(V_O + H) complex near the SiO<sub>2</sub>/Si<sub>0.75</sub>Ge<sub>0.25</sub>(001) interface with Si<sub>0.75</sub>Ge<sub>0.25</sub> coherently strained to Si, z = 0.4 Å into amorphous SiO<sub>2</sub>, with z = 0 at interface 1; r2SCAN (remark: one site in one model; its depth differs with its charge; this method missed its lab check); Si–H bond length in charge state 0: 1.456 Å; harmonic Si-H stretch frequency at charge 0: 2372 cm-1; anharmonic Si–H stretching frequency, charge state 0: 2310 cm-1; harmonic Si–deuterium stretch wavenumber, q = 0: 1707 cm-1; Si-D stretch frequency including anharmonicity, defect charge 0: 1674 cm-1
O vacancy with added H near the interface of HfO<sub>2</sub>/SiO<sub>2</sub> on Si(001) (model 2), 1.0 Å from the upper (001) face of Si, interface 1, into amorphous SiO<sub>2</sub>; r2SCAN (remark: one site in one model; this method missed its lab check); Si–H bond length in charge state 0: 1.466 Å; harmonic Si-H stretch frequency at charge 0: 2271 cm-1; anharmonic Si–H stretching frequency, charge state 0: 2199 cm-1; harmonic Si–deuterium stretch wavenumber, q = 0: 1634 cm-1; Si-D stretch frequency including anharmonicity, defect charge 0: 1596 cm-1